Simulation summary

With SCAN, we obtain for orthorhombic In4AlP2N3 (space group Imm2) (remark: doubtful: it includes the strain energy of another functional's geometry) an alloy formation enthalpy from the Imm2 parent compounds In4AlP5 and In4AlN5 of 161.1 meV/atom. With MS-PBEl, we obtain for monoclinic In4AlP3N2 (space group Cm) an alloy formation enthalpy from the Imm2 parent compounds In4AlP5 and In4AlN5 of 105.1 meV/atom. With HSE06, we obtain for In4AlPN4 (space group Imm2) (remark: doubtful: it includes the strain energy of another functional's geometry) an alloy formation enthalpy from the Imm2 parent compounds In4AlP5 and In4AlN5 of 102.9 meV/atom.